Simulation summary

| crystal | space group | system | theory | remark | result |
|---|---|---|---|---|---|
| Y5Co2Si | Fmmm | La substituting for Y (5-fold site), 1 in 20 | HSEsol | - | density of states within about 0.4 eV of the Fermi energy 0.606 states/eV per atom |
| Zr<sub>2</sub>Ni<sub>2</sub>Sn | P4<sub>2</sub>/mnm, #136 | neutral Vac<sub>Sn</sub> defect, 40-atom cell, from the pure elements | SevenNet-l3i5 (machine-learned potential) | - | E<sub>f</sub> 2.30 eV |
| Co<sub>4</sub>Ni<sub>3</sub> | P6<sub>3</sub>/m, #176 | (0001) surface, 7.9 Å film | HSE06 | doubtful: it includes the strain energy of another functional's geometry | specific surface energy 1.55 J m-2 |
| Ga<sub>5</sub>PAs<sub>3</sub>Sb | Imm2, #44 | (010) surface, 6.1 Å film | HSE06 | - | calculated E<sub>g</sub> 0.49 eV |
| Nb<sub>2</sub>Ru | P-3m1, #164 | neutral Vac<sub>Nb</sub> defect (next to 3 Nb and 5 Ru), 54-atom cell, Ru-rich | LDA | doubtful: it includes the strain energy of another functional's geometry | E<sub>f</sub> 3.17 eV |
| Cs<sub>2</sub>Cd<sub>2</sub>SnTe<sub>4</sub> | C2/m, #12 | - | r²SCAN+SOC | - | orientationally averaged effective hole mass (harmonic average) 0.895 m₀ |
| Cs5Hg19 | I4/m | - | r²SCAN+SOC | doubtful: it includes the strain energy of another functional's geometry | E<sub>f</sub> -0.27 eV/atom |
| Pd4Bi4TeSe3 | R3 | - | r2SCAN | - | mass density 9.554 g/cm^3; mean NN distance 2.704 Å; unit-cell parameter a 9.303 Å; c lattice constant 11.31 Å; mean Se–neighbor distance (4 nearest neighbors) 2.700 Å; mean Te–neighbor distance (4 nearest neighbors) 2.761 Å |
| AgRhF5 | C2/c | neutral F vacancy (site 2 of 3), 28-atom cell | PBEsol+DMFT | - | maximum dynamically screened moment of a d shell in the paramagnetic state 0.037 μB; largest instantaneous d-electron local moment 0.885 μB |
| Sc<sub>3</sub>NiAu<sub>2</sub> | P4/mmm, #123 | Pt<sub>Ni</sub> defect, 1 in 4 | HSE06 | - | ΔE<sub>sub</sub> -1.94 eV |
| Hf<sub>3</sub>ZrC<sub>2</sub>N<sub>2</sub> | R3m, #160 | (11-20) surface, 8.1 Å film | PBEsol | - | specific surface energy 3.39 J m-2 |
| Y<sub>2</sub>SiGeO<sub>7</sub> | P4<sub>3</sub>, #78 | - | PBEsol | - | m<sub>e</sub>* 0.52 m₀ |
| MgCu2Se2 | R-3m | (10-11) surface, 10.0 Å film | PBEsol | - | EA 4.35 eV |
| D024 TiPt<sub>3</sub> | - | Fe<sub>Ti</sub> defect (site 2 of 2), 1 in 8 | r2SCAN | - | ΔE<sub>sub</sub> 2.43 eV |
| Rb<sub>2</sub>AsP<sub>2</sub> | Fmmm, #69 | neutral As<sub>P</sub> defect, 50-atom cell, from the pure elements | LDA | doubtful: it includes the strain energy of another functional's geometry | E<sub>f</sub> 0.05 eV |
| Y3PtGa3 | P-1 | - | r²SCAN+SOC | - | density of states within about 0.4 eV of the Fermi energy 0.581 states/eV per atom |
| ordered Cd<sub>0.5</sub>Zn<sub>0.5</sub>Te | Cm, #8 | - | PBEsol+D3(BJ) | - | m<sub>e</sub>* 0.08 m₀ |
| Sr<sub>2</sub>Cu<sub>3</sub>O<sub>5</sub> | Cmmm, #65 | - | PBEsol+D3(BJ) | - | density of states within about 0.4 eV of the Fermi energy 0.272 states/eV per atom |
| PtPd9Zn2 | P4/mmm | neutral Pt-on-Zn antisite, 48-atom cell, from the pure elements | r2SCAN | - | E<sub>f</sub> 1.10 eV |
| HfNbO4 | P-421m | neutral O vacancy (next to 2 Hf and 1 Nb), 24-atom cell | HISS+SOC | doubtful: the run may have ended in a false, metastable or unconverged electronic or spin state | density of states within about 0.4 eV of the Fermi energy 0.255 states/eV per atom |
| ordered Cd<sub>0.75</sub>Hg<sub>0.25</sub>Se | Pmn2<sub>1</sub>, #31 | - | Stillinger-Weber (force field) | - | V/N 27.8 Å³ per atom |
| Ti<sub>4</sub>CrGa<sub>3</sub> | I4/mmm, #139 | (100) surface, 4.3 Å film | PBEsol | - | density of states within about 0.2 eV of the Fermi energy 1.256 states/eV per atom |
| Mg4Pd2GaAl | P-6m2 | (11-20) surface, 8.8 Å film | BEEF-vdW | doubtful | density of states within about 0.2 eV of the Fermi energy 0.540 states/eV per atom |
| BaSrMgH6 | P3m1 | - | r2SCAN | doubtful | m<sub>e</sub>* 0.42 m₀ |